Computed values

rhombohedral Zn<sub>5</sub>Se<sub>4</sub>Te (R3m, no. 160) by vdW-DF-cx => hole mass (harmonic mean over directions) 0.255 m_e
tetragonal Ba<sub>2</sub>CaAu (P4/mmm, no. 123), in the Ba<sub>2</sub>SrAu lattice by WC => density of states within about 0.2 eV of the Fermi level 1.146 states/eV per atom, mean Fermi velocity 3.077 10⁵ m/s
triclinic MgZnCdO<sub>3</sub> (P1, no. 1) by DFT-PBEsol => bulk modulus 121 GPa
hexagonal HfZr<sub>2</sub> (P6/mmm, no. 191), (0001) in-plane biaxial strain of -1% by AM05 => lowest optical phonon at the zone centre (negative if imaginary) 85.60 cm⁻¹
rutile SnO<sub>2</sub> (P4<sub>2</sub>/mnm, no. 136), -2% axial strain in the [001] direction by MACE-MPA-0 (machine-learned potential) => energy relative to the unstrained cell 4.248 meV/atom, uniaxial stress, positive in tension -5.469 GPa
rhombohedral Mg<sub>2</sub>Zn<sub>5</sub>S<sub>7</sub> (R3m, no. 160) by PBEsol+D3(BJ) => formation energy -1.02 eV per atom
cubic Sr<sub>2</sub>Ge (Fm-3m, no. 225), -1% axial strain in the [111] direction by AM05 => energy relative to the unstrained cell 0.368 meV/atom, uniaxial stress, positive in tension -0.320 GPa
triclinic HfNb<sub>3</sub>PtIn (P1, no. 1) by DFT-r2SCAN => density 11.55 g/cm³, mean distance to the nearest neighbour 2.832 Å, lattice constant a 5.714 Å, lattice constant b 5.715 Å, lattice constant c 7.130 Å, mean distance from the Pt site to its 14 nearest neighbours 3.082 Å